First-principles data

We ran r²SCAN+rVV10 on (cyclopentadienyl)tris(dimethylamido)hafnium adsorbed on a full inhibitor layer of pivalic acid (bound by tBuCOOH + NH2* → C5H9O2* + NH3; 3.4 per nm²), less one molecule per cell, on amorphous Si3N4 with 4.3 NH2 and 4.3 NH per nm² (1.16 nm² cell) (remark: not checked against measurements; one patch of a glass that a learned potential made; the slab has a lower form) and found that its energy of molecular adsorption, with negative values meaning bound is -0.82 eV. We ran ωB97M-V//r²SCAN+rVV10 on (cyclopentadienyl)tris(dimethylamido)hafnium adsorbed on a full inhibitor layer of butyl(dimethylamino)dimethylsilane (bound by SiMe2(nBu)(NMe2) + H* → SiC6H15* + C2H7N; 2.1 per nm²) on amorphous SiO2 surface bearing 4.1 OH groups per nm² (surface cell area 1.45 nm²) (remark: not checked against measurements; one patch of a glass that a learned potential made; the slab has a lower form) and found that its energy of molecular adsorption, with negative values meaning bound is -0.92 eV. We ran optB88-vdW//r²SCAN+rVV10 on MoCl5 adsorbed on a full inhibitor layer of (dimethylamino)dimethyl(octyl)silane (bound by SiMe2(nOct)(NMe2) → SiC11H26N* + CH3*; 1.3 per nm²) on bare W(110) surface (surface cell area 1.48 nm²) (remark: not checked against measurements; the inhibitors move aside, over an unknown barrier) and found that its energy of molecular adsorption, with negative values meaning bound is -5.34 eV. When bis(tert-butylimido)bis(dimethylamido)molybdenum adsorbed on a full inhibitor layer of acetic acid (bound by AcOH → C2H3O2* + ½ H2; 5.6 per nm²), less one molecule per cell, on TiN(100) (clean surface) (surface cell area 1.78 nm²) is calculated with optB88-vdW//r²SCAN+rVV10 (remark: not checked against measurements), the energy of molecular adsorption, with negative values meaning bound is -1.39 eV. When bis(ethylcyclopentadienyl)ruthenium adsorbed on a full inhibitor layer of acetic acid (bound by AcOH → C2H3O2* + ½ H2; 6.7 per nm²) on bare Cu(111) surface (surface cell area 1.48 nm²) is calculated with r²SCAN+rVV10 (remark: not checked against measurements), the energy of molecular adsorption, with negative values meaning bound is -0.52 eV. We ran r²SCAN+rVV10 on HfCl4 adsorbed on a full inhibitor layer of ethanol (bound by EtOH + OH* → C2H5O* + H2O; 4.1 per nm²), less one molecule per cell, on amorphous TiO2 surface bearing 4.1 OH groups per nm² (surface cell area 1.46 nm²) (remark: not checked against measurements; includes a rearrangement of the surface; one patch of a glass that a learned potential made) and found that its energy of molecular adsorption, with negative values meaning bound is -2.10 eV. We ran rev-vdW-DF2//r²SCAN+rVV10 on trichloro(cyclopentadienyl)hafnium adsorbed on a full inhibitor layer of bis(dimethylamino)dimethylsilane (bound by SiMe2(NMe2)2 → SiC6H17N2* + ½ H2; 1.9 per nm²) on bare Ru(0001) (1.57 nm² cell) (remark: not checked against measurements) and found that its energy of molecular adsorption, with negative values meaning bound is -0.52 eV. We ran optB88-vdW//r²SCAN+rVV10 on MoO2Cl2 adsorbed on a full inhibitor layer of hexamethyldisilazane (bound by SiMe3(NHSiMe3) + H* → SiC3H9* + SiC3H11N; 2.7 per nm²) on amorphous Al2O3 with 7.2 OH per nm² (1.11 nm² cell) (remark: not checked against measurements; one patch of a glass that a learned potential made; the slab has a lower form) and found that its energy of molecular adsorption, with negative values meaning bound is -0.64 eV. When tetrakis(tert-butoxo)hafnium adsorbed on a full inhibitor layer of trimethoxy(propyl)silane (bound by Si(nPr)(OMe)3 + H* → SiC5H13O2* + CH4O; 2.5 per nm²) on amorphous HfO2 surface bearing 6.7 OH groups per nm² (surface cell area 1.19 nm²) is calculated with rev-vdW-DF2//r²SCAN+rVV10 (remark: not checked against measurements; crowded by its periodic images; one patch of a glass that a learned potential made), the energy of molecular adsorption, with negative values meaning bound is -0.81 eV.